Calculated properties

compound; case; method; remark; binding energy of the Cu 2p3/2 photoemission line (zero at the Fermi level, calibrated using one measured line) [eV]; XPS chemical shift of Cu 2p3/2 from the substrate component [eV]
bare Cu(100) slab; "surface Cu atom (bonded to 8 Cu, and to Si of the adsorbate; level with the adsorbate-free surface's top heavy atom) beside reacted SiH4 (split into SiH2 (on Cu) and 2 × H (on Cu)), θ = 0.99 nm⁻²"; PBEsol ΔSCF on r2SCAN+rVV10 geometries; "its lab check passed, but had no case like this; other products may be lower"; 932.74; -0.07